Calculated properties

Crystal, Case, Method, d_min(N_ads-Rh_surf) [Å]
HNEtMe adsorbed on bare Rh(111), "adsorbed as the whole molecule, 1.01 per square nanometre", rev-vdW-DF2, 2.18